Calculated properties

Task: estimate the PBEsol ΔSCF on r²SCAN+rVV10 geometries result for an F atom (in F5W; bonded to W; F-W 1.84 Å) of reacted WF6 (split into F5W (on Hf and O) and F (on Hf)) on clean m-HfO<sub>2</sub>(-111) (adsorption density 0.76 nm⁻²) (remark: not checked against measurements; other products may be lower).
Answer: F 1s XPS chemical shift referenced to the F atom bonded to W in the free WF<sub>6</sub> molecule -3.28 eV